Computed values

WMo (Imma), (010) surface, 4.4 Å film by EAM (force field) -> γ_surf 2.35 J m⁻²
Ta (Im-3m), (110) surface, 7.0 Å film by DFT-PBE -> γ_surf 2.36 J m⁻²; vs observed: Ta (bcc, Im-3m): mean surface energy 2.8 J/m²
ordered In0.5Ga0.5Sb (11-20) (P3m1, trigonal), 6.7 Å film by DFT-PBE (remark: doubtful: it includes the strain energy of another functional's geometry) -> γ_surf 0.35 J m⁻²
NbNiO4 (001) (P2/c, monoclinic), 5.0 Å film by MACE-MPA-0 (machine-learned potential) -> γ_surf 0.99 J m⁻²
Nb (111) (Im-3m, cubic), 5.6 Å film by EAM (force field) -> γ_surf 2.46 J m⁻²; vs observed: Nb (Im-3m): mean surface energy 2.1 J/m² (high temperature, printed temperature unit doubtful)
PbScY (100) (I4/mmm, tetragonal), 4.5 Å film by PET-OMat-S (machine-learned potential) -> γ_surf 0.97 J m⁻²
gamma-CuTi (001) (P4/nmm, tetragonal), 17.5 Å film by PET-OMAD-S (machine-learned potential) -> γ_surf 2.58 J m⁻²
Ga3AsSb2 (11-20) (P3m1, trigonal), 8.5 Å film by DFT-PBE (remark: doubtful: it includes the strain energy of another functional's geometry) -> γ_surf 0.44 J m⁻²